First-principles data

When Ga4PN2Sb in Pm is calculated with vdW-DF3-opt1, the volume is 16.7 Å³ per atom. We ran PET-OMAD-S (machine-learned potential) on PtPdSn4 in P4/mmm and found that its energy of formation is -0.46 eV per atom. We ran r²SCAN on BaVSbO6 in P312 and found that its volume is 14.9 Å³ per atom. When In3Al2AsSb4 in R3m is calculated with r2SCAN+D4, the energy of formation is -0.25 eV per atom.